HSE06 run on orthorhombic PdRu₅Ge₃ (Amm2) finished: density of states within about 0.2 eV of the Fermi level = 0.521 states/eV per atom
HSE06 run on Mg2Hg3SeSTe3 (C2221) finished: calculated smallest direct gap = 1.027 eV, hole mass (harmonic mean over directions) = 0.264 m_e
PBEsol run on orthorhombic Ti₂AlSi₂ (Immm) finished: lowest optical phonon at the zone centre (negative if imaginary) = 140.7 cm⁻¹
PBEsol run on monoclinic Ni₃Pd₂Al (C2/m), same cell size and shape as Ni₃Cu₂Al finished: calculated band gap = 0.00 eV
SevenNet-l3i5+D3(BJ) (machine-learned potential) run on In2GaSe2S (P3m1), at 1 GPa finished: volume = 26.1 Å³/atom
PBEsol+SOC run on tetragonal FePd₂Ag (P4/mmm) finished: density of states within about 0.2 eV of the Fermi level = 0.721 states/eV per atom, largest spin moment on one atom = 2.969 μB, largest orbital moment on one atom, in size = 0.066 μB
RS-DDH run on InScCl6 (C2) finished: calculated band gap = 6.05 eV
optPBE-vdW run on Pb2CdHgSe4 (P3m1) finished: calculated band gap = 0.46 eV